| formula | system | theory | remark | Ru–N separation at the saddle point for the bond that forms [Å] | d_TS(Ru–C) of the bond cleaved in the reaction [Å] | lower bound on the magnitude of the imaginary vibrational frequency at the transition state [cm⁻¹] | ZPE correction to the transition-state energy, relative to the separated reactants [eV] |
|---|---|---|---|---|---|---|---|
| AlN(0001) surface terminated by NH2 on three quarters of the top Al and by NH3 on the remaining quarter | reaction Ru(dmbd)(CO)3 → Ru(dmbd)(CO)2* + CO (Ru(dmbd)(CO)3 = tricarbonyl(2,3-dimethylbutadiene)ruthenium), supercell area of 1.00 nm² | r2SCAN+rVV10 | the polar slab has an unscreened field; the saddle may be that of another motion | 3.39 | 3.26 | 43 | -0.06 |